Simulation summary

r²SCAN run on ScZrCoSi2 [C2/m] finished: computed band gap Eg = 0.00 eV
an optimally tuned hybrid (PBE-based, with a spin-orbit correction) run on BaSF [C2/m] finished: computed difference between the minimum direct gap and the fundamental gap with the optimally tuned hybrid functional = 0.05 eV
r2SCAN+U run on Li2Cu5Si4O14 [P-1] finished: maximum local moment m_max = 0.73 Bohr magnetons, spontaneous magnetization = 0.00 T, ferromagnetic stabilization energy relative to the lowest competing magnetic order = -6 meV per magnetic atom
r2SCAN's bands fitted to HSE06's (with spin-orbit coupling) run on Cu2ZnSiSe4 [Pmn21] finished: energy gap Eg of the band structure used, at the HSE06+SOC level = 1.64 eV
r²SCAN run on Fe8Al3 [R-3m], (11-20)-oriented surface finished: γ_surf = 2.16 J/m^2
r2SCAN+rVV10 run on HfOS [P213] finished: bulk elastic modulus = 156 GPa
Boltzmann equation in r2SCAN run on Sr4(CN2)N2 [Pnma] finished: average phonon linewidth-to-frequency ratio at 300 K from the Boltzmann transport equation with r2SCAN = 9.69 %
r²SCAN run on Mn13Ge2 [P-1] finished: shear modulus G = 43 GPa, Young's modulus E = 110 GPa
HSE06, on the structure from r2SCAN+U run on CuHgMn2O6 [C2/m] finished: high-frequency dielectric constant = 4.87
HSE06 run on K4BeAs2 [R-3m] finished: computed band gap Eg = 1.55 eV
HSE06 run on Sr3WO6 [P21/c] finished: computed minimum direct energy gap = 4.74 eV
r2SCAN+rVV10 run on As4Se5 [P21] finished: net magnetic moment μ = 0.00 Bohr magnetons per atom
HSE06 run on LiBeAs [P4/nmm] finished: net magnetic moment μ = 0.00 Bohr magnetons per atom
r²SCAN run on Hf2TiN [P63/mmc] finished: bulk elastic modulus = 157 GPa
HSEsol run on CuAu-I-type GaSb0.5As0.5 finished: net magnetic moment μ = 0.00 Bohr magnetons per atom
r²SCAN run on Ti4O [Pmmm] finished: volumetric mass density = 4.88 g/cm³, formation energy with respect to competing phases = 16 meV atom⁻¹, crystal binding energy relative to isolated atoms = 5.52 eV/atom, density of states at the Fermi level = 0.66 per eV per atom